First-principles data

Sc3GaN4 (space group P4/mmm) / SevenNet-l3i5 (machine-learned potential) / atomic volume: 11.2 A^3/atom